LC-ωPBE run on As dangling bond backed by two Ga and one As, near the Al2O3/As-terminated GaAs(001) interface, 1.2 Å into the GaAs from interface 1, the upper As-terminated (001) face of GaAs against Al2O3, total charge 0, reaction: As• + HF → As-F + H (remark: one path at one site in one model; the dangling bond's spin starts on another atom; the released atom ends up bonded, not free; an end point may not be fully relaxed; more than one step, with one saddle converged; not checked against measurements) finished: energy of the transition state with respect to the neutral dangling bond plus free HF = 1.88 eV